KO4PbV in P-1, triclinic by r²SCAN => atomic volume 16.9 Å³/atom
AuK3Sn4 in Pmmn, orthorhombic by r²SCAN => atomic volume 36.4 Å³/atom